First-principles data

Calculations on hexagonal WBe2C2 (space group P6_3/mmc, No. 194) (ion: Be, by: vacancy, directions: 1) with r2SCAN (on a learned potential's structures, which DFT didn't relax again where its forces were small, with any size correction from that potential's own relaxations) yield a migration barrier for Be by vacancies of 0.84 eV. Calculations on Rh3Be2Si (space group P-3m1) (ion: Be, by: vacancy, directions: 1) with r2SCAN (on a learned potential's structures, which DFT didn't relax again where its forces were small, with any size correction from that potential's own relaxations) yield a migration barrier for Be by vacancies of 1.45 eV.